| Formula | Symmetry | System | Theory | Remark | BEEF-vdW energy relative to the mixture of competing phases [meV atom⁻¹] |
|---|---|---|---|---|---|
| YScAl | I4/mmm | compare: mixture | BEEF-vdW against the same mixture relaxed again | - | 48 |
| Nb2MoGe | P42/mmc | compare: mixture | BEEF-vdW against the same mixture relaxed again | - | 60 |
| SnClF3 | I41/a | compare: mixture | BEEF-vdW against the same mixture relaxed again | - | 43 |
| Na2Si3O7 | C2/c | compare: mixture | BEEF-vdW against the same mixture | - | 108 |
| MgAl2GeO6 | R3 | compare: mixture | BEEF-vdW against the same mixture relaxed again | - | 55 |
| FrRb11(OCN)11(SeCN) | P1 | compare: mixture | BEEF-vdW against the same mixture relaxed again | relaxed again to a volume 11% larger than its try's | -12 |
| Ti2BC | Cmcm | compare: mixture | BEEF-vdW against the same mixture relaxed again | - | 37 |
| Zr4As3 | I-43d | compare: mixture | BEEF-vdW against the same mixture relaxed again | - | 40 |
| Ta9In3N4 | P63/mcm | compare: mixture | BEEF-vdW against the same mixture relaxed again | - | 72 |
| Zr3Ti6SbO20 | P2 | compare: mixture | BEEF-vdW against the same mixture relaxed again | - | 29 |
| CsHf2PTe2 | P-3m1 | compare: mixture | BEEF-vdW against the same mixture relaxed again | - | 78 |
| Th8Zn5Ga3Si10 | P3m1 | compare: mixture | BEEF-vdW against the same mixture relaxed again | - | 34 |
| Ca2Sc8Pt9 | R-3m | compare: mixture | BEEF-vdW against the same mixture relaxed again | - | 16 |
| W7Re2B4C7 | P-6m2 | compare: mixture | BEEF-vdW against the same mixture relaxed again | - | 43 |
| Zn19Zr19NbN40 | Cm | compare: mixture | BEEF-vdW against the same mixture relaxed again | - | 36 |
| Zn8GaGe7N16 | P1 | compare: mixture | BEEF-vdW against the same mixture relaxed again | - | 38 |
| Sc4Zr5C6N2HF | R3m | compare: mixture | BEEF-vdW against the same mixture relaxed again | - | 26 |
| ReRu2Ir | Cmcm | compare: mixture | BEEF-vdW against the same mixture relaxed again | - | -26 |
| Sc3Zr2N | P63/mmc | compare: mixture | BEEF-vdW against the same mixture relaxed again | - | 51 |
| Ta4Os | I4/m | compare: mixture | BEEF-vdW against the same mixture relaxed again | - | 10 |
| La7O7(O2)4 | Cm | compare: mixture | BEEF-vdW against the same mixture relaxed again | - | 42 |
| Y6Zr3N8F2 | R-3m | compare: mixture | BEEF-vdW against the same mixture relaxed again | - | 23 |